Calculated properties

| Crystal | Space group | Method | Absorption coefficient at 589 nm from direct transitions [per μm] | Photovoltaic efficiency limit of a 0.5 μm film from direct optical transitions [%] |
|---|---|---|---|---|
| Cs4CaGe3Br12 | No. 229 | r²SCAN+rVV10 shifted to the HSE06 gap | 0.00 | 19.2 |
| Ce2Np2N7 | No. 227 | r²SCAN shifted to the HSE06 gap | 3.8 | 17.8 |
| Ca3BiP | No. 221 | r²SCAN shifted to the HSE06 gap + spin-orbit coupling | 28 | 2.2 |
| Ca3AsCl3 | No. 221 | r²SCAN+rVV10 shifted to the HSE06 gap | 0.00 | 8.2 |